Simulation summary

Crystal; Symmetry; Case; Theory; Maximum distance from Cl to its first-shell neighbors [Å]; Change in cell volume [%]
C38H40Cl6N6O2S2; P-1; at 2 GPa; rVV10; 1.786; -10.01
C4Cl6; C2/m; at 1.5 GPa; HSE06+D3; 1.761; -22.13